Calculated properties

HSE06 hybrid DFT predicts that Ti3CO8 (P1) has a calculated direct band gap of 5.143 eV and a directional harmonic mean hole mass ⟨1/mh*⟩⁻¹ of 3.291 m_e.

r2SCAN meta-GGA predicts that TiAlO3 (R-3) has a volumetric mass density of 4.287 g cm⁻³, a ⟨dNN⟩ of 1.886 Å, a unit-cell edge length a of 4.895 Å, a c lattice constant of 13.76 Å and a ⟨dNN⟩ (Al site, 6-fold coordination) of 1.916 Å.